Calculated properties

RPBE//r2SCAN+rVV10 gives the ligand transfer F* + SiCl(CH3)3 → Cl* + SiF(CH3)3, which hands Cl to a top Sc atom (originally bonded to 5 F) on ScF3(100) at its fivefold site (1.62 nm² cell) (remark: r2SCAN+rVV10 missed its lab check on barriers) an activation barrier (from the adsorbed state) of 1.24 eV, a transition-state energy (relative to the separated reactants) of 1.22 eV and a reverse barrier (from the adsorbed products) of 1.20 eV.

r2SCAN+rVV10 gives the reaction Si-H* + Ti(OMe)4 → Si-Ti(OMe)3* + MeOH (ligand exchange on a hydrogen-ended surface) on Si(100)-(2×1):H (one H per dimer atom) (1.18 nm² surface cell) (remark: not checked against measurements) an activation barrier (from the adsorbed state) of 1.21 eV, a transition-state energy (relative to the separated reactants) of 0.66 eV, a reverse barrier (from the adsorbed products) of 0.68 eV and an overall barrier (largest rise from any state to a later one, desorption included) of 1.21 eV.

r2SCAN+rVV10 gives the etch step SF6(g) → 2 F (each on 1 Ru) + SF4 (near the surface, with no covalent bond to it) (SF6 breaking its S-F bond) on bare RuO2(110) (1.18 nm² cell) (remark: not checked against measurements; r2SCAN+rVV10's magnetism here may be an artefact) an activation barrier (from the adsorbed state) of 0.30 eV, a transition-state energy (relative to the separated reactants) of -0.29 eV, a reverse barrier of 1.42 eV and an overall barrier (largest rise from any state to a later one) of 0.30 eV.

RPBE//r2SCAN+rVV10 predicts that the etch step (*O)SiF3 + HF(g) + HF(g) → *OH + HF(g) + SiF4(g) (HF breaking the last Si-O back bond, with a second HF as the proton's relay; once the site has reacted with 2 HF) on α-cristobalite SiO₂(101) surface with 4.9 NH₂ groups per nm² (1.63 nm² supercell) (remark: r2SCAN+rVV10 missed its lab check on barriers; a higher saddle may lie on the way; a lower path may exist; a proton is already shared or passed in the adsorbed state; other bonds change too; the surface is metastable, as it has a lower form) has an activation barrier (from the adsorbed state) of 1.97 eV.

RPBE//r2SCAN+rVV10 predicts that the etch step (*Ge)2GeF2 → the surface without it + GeF2(g) (GeF2 leaving; once the site has reacted with 1 F2) on Si0.5Ge0.5(100)-(2×1), with one F on each dimer atom (1.22 nm² cell) (remark: r2SCAN+rVV10 missed its lab check on barriers; one random arrangement of the alloy) has an activation barrier of 1.19 eV and a reverse barrier (from the adsorbed products) of 0.57 eV.

RPBE//r2SCAN+rVV10 gives the etch step PF3(g) → F (on 1 In) + PF2 (on 1 As) (PF3 breaking its P-F bond) on clean InAs(110) (1.57 nm² supercell) (remark: not checked against measurements; the saddle may be that of another motion) an activation barrier (from the adsorbed state) of 0.73 eV, a transition-state energy (relative to the separated reactants) of 0.84 eV, a reverse barrier of 0.25 eV and an overall barrier (largest rise from any state to a later one) of 0.84 eV.

rev-vdW-DF2//r2SCAN+rVV10 gives the reaction SnCl2(g) → SnCl2* (addition to dangling bonds; the Sn atom bridges the two sites) at neighbouring atoms of two dimers in one row (bare Ge and bare Ge) on clean (001) surface of germanium with 2×1 periodicity (surface cell area 2.56 nm²) (remark: r2SCAN+rVV10 missed its lab check on barriers; a barrierless path may exist; a lower path may exist; the saddle may be that of another motion) an activation barrier (from the adsorbed state) of 0.49 eV and a transition-state energy (relative to the separated reactants) of -1.32 eV.

ωB97M-V//r2SCAN+rVV10 gives the ligand transfer F* + SiH2Cl2 → Cl* + SiH2FCl, which hands Cl to a top Li atom (originally bonded to 5 F) on LiF (100) surface (surface unit cell of 1.18 nm²) (remark: r2SCAN+rVV10 missed its lab check on barriers; a higher saddle may lie on the way; a lower path may exist; the saddle may be that of another motion) an activation barrier (from the adsorbed state) of 1.07 eV, a transition-state energy (relative to the separated reactants) of 0.73 eV, a reverse barrier (from the adsorbed products) of 1.33 eV and an overall barrier (largest rise from any state to a later one, desorption included) of 1.07 eV.